1. LiBiOCl2 (space group P4/nmm): r²SCAN+rVV10 net moment 0.0 μB/atom
2. Ru₂TiSc (space group Fm3̄m): r²SCAN+rVV10 net moment 0.0 μB/atom
3. ZrK₂O₃ (space group C2/m): r²SCAN+rVV10 net moment 0.0 μB/atom
4. Ir₃CsGe₅ (space group P6/mmm): r²SCAN+rVV10 net moment 0.0 μB/atom
5. SmCoO3 (space group Pnma): r2SCAN (remark: 4f moments left out) net moment 0.0 μB/atom
6. RhNa₃F₆ (space group P2₁/c): r2SCAN net moment 0.0 μB/atom
7. L12 LaPd3 (space group Pm-3m): BEEF-vdW net moment 0.0 μB/atom
8. EuO (space group Fm-3m): r2SCAN net moment 3.5 μB/atom; vs measured: saturation moment per atom 3.4 μB (rock-salt)
9. ScCsTe₂ (space group P6₃/mmc): r²SCAN+rVV10 net moment 0.0 μB/atom
10. Y₂RbF₇ (space group Cmmm): r2SCAN net moment 0.0 μB/atom
11. Pt₃Ti (space group I4/mmm): r2SCAN net moment 0.0 μB/atom
12. Na4CO4 (space group C2/c): r2SCAN net moment 0.0 μB/atom
13. Li2PdF6 (space group P-31m): r2SCAN net moment 0.0 μB/atom
14. 3R-MoSe₂ (space group R3m): r²SCAN+rVV10 net moment 0.0 μB/atom
15. IrVSb (space group F4̄3m): r2SCAN net moment 0.0 μB/atom
16. Pt₂Bi₂O₇ (space group Fd3̄m): r2SCAN net moment 0.0 μB/atom